- Ta₂MoWCN (space group P2/m), superlattice period 2 + 2: SCAN (remark: doubtful: it includes the strain energy of another functional's geometry) ΔHf -0.4 eV atom⁻¹
- TaWCN (space group Pmm2): AM05 N(E) within ~0.4 eV of EF 0.121 states/eV per atom
- Bi₂Te₃, two-dimensional structure: HSEsol ionization energy 5.9 eV
- WMoSeSTe2 (space group P3m1), 1 + 1 superlattice: r2SCAN+rVV10 effective mass of electrons 0.86 m0